Compound & Symmetry & System & Theory & Remark & Average interlayer distance d [Å] \\
\hline
CdBiO2Cl & P21/m & - & PBE+D3(BJ) & - & 5.984 \\
Bi$_4$GeSnTe$_8$ & #12 & - & rev-vdW-DF2 & - & 13.84 \\
InGaSe2 & Pm & - & PBE+D3(BJ) & - & 8.149 \\
Nb$_2$S$_6$Sn & #12 & - & PBE+D3(BJ) & - & 5.464 \\
PdSe$_6$Ta$_2$ & #12 & - & PBE+D3(BJ) & - & 6.040 \\
CuO$_2$Sn & #8 & - & rev-vdW-DF2 & - & 9.586 \\
CdZnCl4 & C2/m & - & PBE+D3(BJ) & - & 5.814 \\
HfS$_8$Sn$_3$ & #12 & - & r²SCAN+D3(BJ) & - & 5.943 \\
BiSb$_3$Se$_3$Te$_3$ & #8 & - & PBE+D3(BJ) & - & 9.759 \\
LuS$_6$V & #6 & - & PBE+D3(BJ) & - & 8.970 \\
Cd$_2$In$_2$O$_5$ & #164 & two-dimensional crystal, 2 monolayers & PBE+D3(BJ) & doubtful & 12.55 \\
NbW2S5Se & Cm & - & PBE+D3(BJ) & - & 5.995 \\
SSb$_4$Se$_2$Te$_3$ & #8 & - & PBE+D3(BJ) & - & 9.644 \\
O$_3$Tl$_4$ & #11 & - & rev-vdW-DF2 & - & 10.38 \\
LiPO2H2 & C2/m & - & PBE+D3(BJ) & - & 5.839 \\
VSnSe4 & C2/m & - & PBE+D3(BJ) & - & 5.626 \\
NbW2S6 & Cm & - & PBE+D3(BJ) & - & 5.894 \\
Bi$_3$SbSeTe$_5$ & #8 & - & r²SCAN+rVV10 & - & 10.35 \\
Hf2ZrS3Se3 & Cm & - & PBE+D3(BJ) & - & 5.923 \\
ordered MgI$_{1.25}$Br$_{0.75}$ & #8 & - & r²SCAN+D3(BJ) & - & 6.768 \\
Br$_4$CoNi & #12 & - & rev-vdW-DF2 & - & 6.081 \\
W2Se3S & Cm & - & PBE+D3(BJ) & - & 6.323 \\
BiS$_3$Sb$_3$Te$_3$ & #8 & - & r²SCAN+D3(BJ) & - & 9.932 \\
TaSnSe4 & P2/m & - & PBE+D3(BJ) & - & 5.901 \\
Hf$_3$SSe$_7$Zr & #8 & - & PBE+D3(BJ) & - & 6.040 \\
MoPdS$_6$Ti & #8 & - & PBE+D3(BJ) & - & 5.563 \\
ordered Hf$_{0.75}$Ti$_{0.25}$S$_2$ & #10 & - & r²SCAN+D3(BJ) & - & 5.819 \\
GeSSeSn & #11 & - & rev-vdW-DF2 & - & 11.29 \\
GeSe$_6$Sn$_2$ & #12 & - & PBE+D3(BJ) & - & 6.007 \\
GeS$_2$Se$_4$Sn$_2$ & #8 & - & PBE+D3(BJ) & - & 5.889 \\
I$_4$NiPb & #12 & - & rev-vdW-DF2 & - & 6.555 \\
SSe$_3$SnTi & #6 & - & PBE+D3(BJ) & - & 5.869 \\